{"compound": "Fe2NiSi", "space_group": "F-43m", "method": "r2SCAN meta-GGA", "density of states within about 0.2 eV of the Fermi energy [states/eV per atom]": 0.434, "average v_F [10⁵ m/s]": 4.949, "electron spin polarization in an energy window around E_F [%]": -19.65, "maximum local spin moment [μ_B]": 2.922}